Cu4Sn in No. 87, (001) biaxial strain, ε = -0.8% by PBEsol => DOS within ~0.2 eV of EF 0.259 states/eV per atom, E(ε) − E(0) 0.602 meV/atom, mean in-plane normal stress in the tension-positive convention -1.079 GPa
hcp iridium in No. 194 by LDA => DOS within ~0.2 eV of EF 1.134 states/eV per atom, Hill-averaged shear modulus GH 167.6 GPa, Hill-averaged Young's modulus 441.5 GPa, c11 687.6 GPa, c12 240.0 GPa, c13 268.5 GPa; vs measured: Ir (A1 (fcc), Fm-3m): shear modulus 208.88 GPa; Ir (Fm-3m): Young's modulus 524 GPa (annealed)
SnFe3Ge2 in No. 191, [11-20] axis strained uniaxially by -1.5% by r²SCAN => DOS within ~0.2 eV of EF 0.534 states/eV per atom, degree of spin polarisation around EF -2.93 %, max. atomic spin moment ms 2.388 μ_B, E(ε) − E(0) 2.174 meV/atom, axial stress under uniaxial loading (tensile positive) -3.177 GPa
TiP-type HfP in P63/mmc by LDA => DOS within ~0.2 eV of EF 0.239 states/eV per atom
TaZn5 in No. 189 by PBEsol => DOS within ~0.2 eV of EF 0.535 states/eV per atom, Hill-averaged shear modulus GH 58.04 GPa, Hill-averaged Young's modulus 150.2 GPa, c11 176.9 GPa, c12 102.0 GPa, c13 80.27 GPa
TiOsP in No. 189 by TM => DOS within ~0.2 eV of EF 0.697 states/eV per atom
YCuMnGe2 in I-4m2, -1.5% uniaxial strain along [110] by r²SCAN => DOS within ~0.2 eV of EF 0.391 states/eV per atom, degree of spin polarisation around EF -37.37 %, max. atomic spin moment ms 3.640 μ_B, E(ε) − E(0) 1.719 meV/atom, axial stress under uniaxial loading (tensile positive) -2.115 GPa
HfTiNS in R3m by optB88-vdW => DOS within ~0.2 eV of EF 0.655 states/eV per atom, ⟨vF⟩ 3.822 10⁵ m/s, Drude ħω_p (rms average over x, y and z) 4.813 eV, Drude plasma frequency for light polarized in the basal plane 4.737 eV, unscreened plasma frequency along c 4.960 eV, direction-averaged ρλ 9.574 10⁻¹⁶ Ω m²
Nb3W5 in No. 229 by rMS-RPBEl => DOS within ~0.2 eV of EF 0.460 states/eV per atom
CaAg2Ge in R-3m by r2SCAN-L => DOS within ~0.2 eV of EF 0.263 states/eV per atom, ⟨vF⟩ 7.061 10⁵ m/s
Y3SbBi2 in No. 164 by r2SCAN+SOC => DOS within ~0.2 eV of EF 0.139 states/eV per atom
Ti2TaZrN4 in No. 139 by HISS+SOC => DOS within ~0.2 eV of EF 0.339 states/eV per atom
TiTa2WN4 in P3m1 by PBEsol => DOS within ~0.2 eV of EF 0.264 states/eV per atom, Hill-averaged shear modulus GH 239.6 GPa, Hill-averaged Young's modulus 584.7 GPa, c11 657.7 GPa, c12 206.2 GPa, c13 152.9 GPa
PdNiAgIn2 in P3m1, at 8 GPa by HSE06 => DOS within ~0.2 eV of EF 0.404 states/eV per atom
vanadium diphosphide in No. 12, +1.6% axial strain along [001] at fixed cross-section by r2SCAN+D3(BJ) => DOS within ~0.2 eV of EF 0.148 states/eV per atom, E(ε) − E(0) 3.854 meV/atom, axial stress under uniaxial loading (tensile positive) 5.615 GPa
MnSeF in P3m1, +0.75% shear strain between [11-20] and [1-100] by rVV10 => DOS within ~0.2 eV of EF 0.376 states/eV per atom, ⟨vF⟩ 2.817 10⁵ m/s, degree of spin polarisation around EF 99.74 %, max. atomic spin moment ms 3.779 μ_B, E(ε) − E(0) 0.039 meV/atom, shear stress 0.104 GPa
InB3SbAs3 in No. 6 by PBEsol => DOS within ~0.2 eV of EF 0.064 states/eV per atom
TaNbCu3Al3 in No. 99 by LDA => DOS within ~0.2 eV of EF 0.511 states/eV per atom
PtPd2In in No. 123 by HSE06 => DOS within ~0.2 eV of EF 0.502 states/eV per atom, ⟨vF⟩ 5.221 10⁵ m/s, Hill-averaged shear modulus GH 51.52 GPa, Hill-averaged Young's modulus 140.7 GPa, c11 210.8 GPa, c12 158.3 GPa
AuInTe4 in C2/m by r²SCAN => DOS within ~0.2 eV of EF 0.366 states/eV per atom
VIrGa in No. 107 by TM => DOS within ~0.2 eV of EF 0.741 states/eV per atom, ⟨vF⟩ 3.077 10⁵ m/s
CdZnOS in No. 129 by WC => DOS within ~0.2 eV of EF 0.219 states/eV per atom
TaHfWMo in No. 216, keeping the TaNbWMo lattice by mBEEF => DOS within ~0.2 eV of EF 1.024 states/eV per atom, ⟨vF⟩ 6.040 10⁵ m/s
HfGe2 in Cmcm, -1.5% biaxial strain in the (001) plane by LDA => DOS within ~0.2 eV of EF 0.270 states/eV per atom
Ag3CuIn2 in No. 6, [001], [010] shear strain component = +1.5% by HSE06 => DOS within ~0.2 eV of EF 0.228 states/eV per atom, E(ε) − E(0) 0.492 meV/atom, shear stress 0.506 GPa
PtV2S4Se2 in No. 12, keeping the PtNb2S4Se2 lattice by LDA => DOS within ~0.2 eV of EF 0.231 states/eV per atom
AlGa3N2As2 in P3m1 by r²SCAN => DOS within ~0.2 eV of EF 0.068 states/eV per atom
AgCuIn in No. 107 by WC => DOS within ~0.2 eV of EF 0.256 states/eV per atom, ⟨vF⟩ 11.76 10⁵ m/s
cubic perovskite BaMoO3, [001] axis strained uniaxially by +1% by LAK => DOS within ~0.2 eV of EF 0.422 states/eV per atom, E(ε) − E(0) -0.258 meV/atom, axial stress under uniaxial loading (tensile positive) 0.729 GPa
Y2CuAu in Fm-3m, on the lattice of Y2CuGa by PBEsol => DOS within ~0.2 eV of EF 0.590 states/eV per atom, ⟨vF⟩ 4.698 10⁵ m/s, Drude ħω_p (rms average over x, y and z) 4.391 eV, direction-averaged ρλ 14.46 10⁻¹⁶ Ω m²
LaAuGa6 in No. 123, (100) biaxial strain, ε = +2% by LDA => DOS within ~0.2 eV of EF 0.271 states/eV per atom
ditungsten nitride in No. 58, keeping the Nb2N lattice by rev-vdW-DF2 => DOS within ~0.2 eV of EF 0.574 states/eV per atom